With HSE06, we obtain for O vacancy near the amorphous ZrO$_2$/amorphous Al$_2$O$_3$ interface (0.1 Å from interface 1 in a-Al$_2$O$_3$, coordinated by 2 Al and 1 Zr) (remark: one site in one model; shallow levels aren't counted; includes a wider rearrangement of the stack; a lower structure may be missing) a stable charge with the Fermi level at the VBM of amorphous ZrO2 of 2 e and a stable charge with the Fermi level at the CBM of amorphous ZrO2 of -1 e.